Computed values

rock-salt TiN (Fm-3m)
functional: SCAN
remark: doubtful: it includes the strain energy of another functional's geometry
energy of formation: -1.93 eV/atom
experiment: formation enthalpy -338.1 kJ/mol (cubic, 298 K)

Gd3InN (Pm-3m, No. 221)
functional: r²SCAN
energy of formation: -1.09 eV/atom

TaWMo3P5 (P3m1, No. 156)
functional: LDA
energy of formation: -0.76 eV/atom

TiNiSi (F-43m)
functional: PBE
remark: doubtful: it includes the strain energy of another functional's geometry
energy of formation: -0.75 eV/atom

ScInO3 (Pna21)
functional: PBE
energy of formation: -2.49 eV/atom

Ge3Si11 (Imm2, No. 44)
functional: PBE
remark: doubtful: it includes the strain energy of another functional's geometry
energy of formation: 0.02 eV/atom

InGaAl2Se2S4 (Pm, No. 6)
functional: PBEsol
energy of formation: -0.73 eV/atom

Sr2FeH6 (Fm-3m, No. 225)
functional: TPSS
remark: doubtful: it includes the strain energy of another functional's geometry
energy of formation: -0.53 eV/atom